AgCuAl3 (P3m1) / EAM (force field) / wavenumber of the lowest-lying optical phonon at the Brillouin zone centre (negative if imaginary): 83.82 1/cm
ordered W0.5Mo0.5Si2 (Cmmm) / SevenNet-0 (machine-learned potential) / wavenumber of the lowest-lying optical phonon at the Brillouin zone centre (negative if imaginary): 79.57 1/cm
MnFe2 (P-3m1) / MEAM (force field) / wavenumber of the lowest-lying optical phonon at the Brillouin zone centre (negative if imaginary): 143.5 1/cm
AuInTe2 (P3m1) / DFT (PBE) / wavenumber of the lowest-lying optical phonon at the Brillouin zone centre (negative if imaginary): 21.16 1/cm